## ScInN2 (space group P-4m2)
TASK results
mh* (harmonic average over directions): 1.202 m_0

## InRbC2O6 (space group R-3, #148)
mBEEF results
remark: doubtful
mh* (harmonic average over directions): 4.326 m_0

## Ga6SbAs5 (space group Cm, #8)
HSE06 results
mh* (harmonic average over directions): 0.148 m_0
E_mix (ref. GaSb and GaAs, both R-3m): 11.30 meV atom⁻¹

## RbCdP (space group P-6m2)
r2SCAN results
mh* (harmonic average over directions): 0.210 m_0

## ordered RbMg0.5Cd0.5As (space group P-4m2, #115)
PBEsol+SOC results
remark: doubtful: the gap is so narrow that the bands may be inverted
mh* (harmonic average over directions): 0.439 m_0

## AlAgP2Se5S (space group P1, #1)
LDA results
mh* (harmonic average over directions): 0.505 m_0

## ordered K0.5Rb0.5HI2 (space group I422, #97)
PBEsol results
mh* (harmonic average over directions): 0.732 m_0
Hill shear modulus: 5.22 GPa
isotropic Young's modulus in the Voigt–Reuss–Hill (VRH) scheme: 13.38 GPa
highest phonon frequency at q = 0 for the cell used in the calculation: 897.6 cm-1
E_mix (ref. RbHI2 and KHI2, both I4/mcm): 1.942 meV atom⁻¹
isotropic Poisson ratio (VRH): 0.281

## Mg6GeO8 (space group Fm-3m, #225)
LDA+U results
remark: doubtful
mh* (harmonic average over directions): 1.146 m_0

## ZnHgSSe (space group Cc)
PBEsol results
remark: doubtful: the gap is so narrow that the bands may be inverted
mh* (harmonic average over directions): 0.076 m_0

## AgK3Br2 (space group I4/mmm, #139)
r2SCAN results
mh* (harmonic average over directions): 2.789 m_0

## Ga6N5P (space group P31m)
PBEsol results
mh* (harmonic average over directions): 0.401 m_0
Hill shear modulus: 91.35 GPa
isotropic Young's modulus in the Voigt–Reuss–Hill (VRH) scheme: 230.4 GPa
elastic stiffness constant C11: 291.7 GPa
elastic stiffness constant C12: 106.7 GPa

## CrYF6 (space group Fm-3m, #225)
r2SCAN results
remark: doubtful
mh* (harmonic average over directions): 7.551 m_0

## SnHfSSe3 (space group Cm, #8)
optB86b-vdW results
mh* (harmonic average over directions): 0.548 m_0

## GeSb4STe6 (space group P-3m1, #164)
LDA results
remark: doubtful: the gap is so narrow that the bands may be inverted
mh* (harmonic average over directions): 0.110 m_0

## In2LuAlSe5S (space group P1)
r2SCAN results
mh* (harmonic average over directions): 0.760 m_0
highest phonon frequency at q = 0 for the cell used in the calculation: 307.1 cm-1
E_mix (ref. In2LuAlS6 and In2LuAlSe6, both R3): 0.457 meV atom⁻¹

## SnMg3SeTe3 (space group Pmm2)
r2SCAN+rVV10 results
mh* (harmonic average over directions): 0.717 m_0

## BiBa4Sb3O10 (space group P1, #1)
r2SCAN results
mh* (harmonic average over directions): 1.771 m_0
highest phonon frequency at q = 0 for the cell used in the calculation: 657.2 cm-1
E_mix (ref. Ba2Bi2O5 and Ba2Sb2O5, both P21/c): -7.798 meV atom⁻¹

## FeRhF6 (space group R-3)
HSE06 results
remark: doubtful
mh* (harmonic average over directions): 4.043 m_0

## IrNaTe2 (space group R3m, #160)
mBJ results
remark: doubtful
mh* (harmonic average over directions): 0.694 m_0

## Mo3WS12 (space group P4)
TM results
mh* (harmonic average over directions): 7.276 m_0

## Ba2LuAsO6 (space group Fm-3m)
vdW-DF2 results
remark: doubtful
mh* (harmonic average over directions): 1.617 m_0

## HfThCl8 (space group I-4m2)
r2SCAN results
mh* (harmonic average over directions): 1.105 m_0
highest phonon frequency at q = 0 for the cell used in the calculation: 348.2 cm-1

## K4OBrI (space group I4mm, #107)
r2SCAN results
remark: doubtful
mh* (harmonic average over directions): 1.694 m_0

## TlYGeBr6 (space group P312, #149)
PBEsol results
mh* (harmonic average over directions): 1.715 m_0
Hill shear modulus: 5.65 GPa
isotropic Young's modulus in the Voigt–Reuss–Hill (VRH) scheme: 15.15 GPa
elastic stiffness constant C11: 31.64 GPa
elastic stiffness constant C12: 19.11 GPa

## BaSb2B2O7 (space group R32, #155)
AM05 results
mh* (harmonic average over directions): 1.072 m_0

## Y2Se2S (space group P-1, #2)
PBEsol results
mh* (harmonic average over directions): 0.497 m_0
Hill shear modulus: 30.18 GPa
isotropic Young's modulus in the Voigt–Reuss–Hill (VRH) scheme: 74.55 GPa
highest phonon frequency at q = 0 for the cell used in the calculation: 281.8 cm-1
E_mix (ref. Y2Se3 and Y2S3, both C2/m): -1.945 meV atom⁻¹
isotropic Poisson ratio (VRH): 0.235

## Na2Al2SeS3 (space group P1)
PBEsol results
mh* (harmonic average over directions): 0.644 m_0
Hill shear modulus: 14.26 GPa
isotropic Young's modulus in the Voigt–Reuss–Hill (VRH) scheme: 35.42 GPa
highest phonon frequency at q = 0 for the cell used in the calculation: 485.0 cm-1
E_mix (ref. NaAlSe2 and NaAlS2, both C2/c): 3.321 meV atom⁻¹
isotropic Poisson ratio (VRH): 0.241

## ordered BaSe0.8Te0.2 (space group Immm, #71)
PBEsol results
mh* (harmonic average over directions): 0.476 m_0
Hill shear modulus: 21.56 GPa
isotropic Young's modulus in the Voigt–Reuss–Hill (VRH) scheme: 54.41 GPa
isotropic Poisson ratio (VRH): 0.262
longitudinal sound speed in the polycrystalline material: 3.603 km/s

## magnesium titanate (space group C2/m, #12)
SCAN+rVV10 results
mh* (harmonic average over directions): 2.489 m_0

## In4SiO8 (space group C2/m, #12)
HSE06 results
remark: doubtful
mh* (harmonic average over directions): 7.295 m_0

## HfOHI (space group R-3m, #166)
rVV10 results
mh* (harmonic average over directions): 0.513 m_0
Hill shear modulus: 25.10 GPa
isotropic Young's modulus in the Voigt–Reuss–Hill (VRH) scheme: 65.33 GPa
elastic stiffness constant C11: 155.1 GPa
elastic stiffness constant C12: 61.22 GPa

## HfSnS4 (space group I-4)
mBEEF results
mh* (harmonic average over directions): 1.624 m_0